| Compound | Space group | Theory | net spin moment [μB per atom] |
|---|---|---|---|
| Ni2La4O9 | No. 134 | DFT-r2SCAN | 0.00 |